First-principles data

1. LiAgScAlS4 in I-4: r2SCAN meta-GGA bulk modulus 51 GPa
2. Zr₃Ga₄ in Immm, No. 71: r2SCAN meta-GGA ΔE_f -0.67 eV/atom
3. wolframite InTaO₄ in P2/c, No. 13, under biaxial strain of -1% in the (010) plane: r2SCAN meta-GGA hole effective mass (harmonic mean over directions) 2.031 mₑ, median optical excitation energy 8.447 eV, strain-induced change in total energy 2.566 meV per atom, average in-plane stress (tensile positive) -3.085 GPa
4. MgAuAs in P63/mmc: r2SCAN meta-GGA (remark: doubtful) DOS near E_F (about ±0.2 eV) 0.219 states/eV per atom